Computed values

| Compound | Space group | Case | Method | Remark | Magnetization M [μB/atom] |
|---|---|---|---|---|---|
| MnSnSe₄ | P-1 | - | r²SCAN | - | 0.49 |
| Rb2CrCl4 | I4/mmm | (100) surface, 7.4 Å film | HSE12s | - | 0.57 |
| NbCrS₅ | P2₁/m | 2D sheet, 2 layers | GGA-PBEsol | - | 0.36 |
| NbMnAs (10-10) | P-62m | 5.6 Å film | HSE06 | not the ground state | 0.93 |
| Sr₂CoPtO₆ (100) | I4/m | 5.2 Å film | GGA-PBEsol | - | 0.29 |
| Cu3Nb2O8 | P-1 | - | r2SCAN+D3(BJ) | not the ground state | 0.23 |
| LaCo₂AsN (100) | Cmcm | 5.6 Å film | HSEsol | - | 0.76 |
| full-Heusler VCo₂Ga (110) | - | 4.0 Å film | GGA-PBEsol | - | 0.00 |
| CoNiCuAl₃ (110) | P4mm | 4.1 Å film | r²SCAN | - | 0.22 |
| CoNi₃Al₃ | Imm2 | - | BLYP | - | 0.13 |
| Ti8Mn2CoRh5 | I4/mmm | - | r²SCAN | doubtful | 0.14 |
| V₃Ru₂Fe₂ (0001) | R-3m | 17.7 Å film | MVS | doubtful | 0.49 |